{"compound": "alpha-Al2O3", "space_group": "R-3c", "system": "Ca on Al's site next to interstitial H, charge +1, C1 symmetry", "method": "r²SCAN", "H–O bond length at the defect [angstrom]": 0.994, "H...O separation between the hydrogen of the defect and the closest acceptor it points towards [angstrom]": 1.745, "total spin magnetic moment [μB]": 1}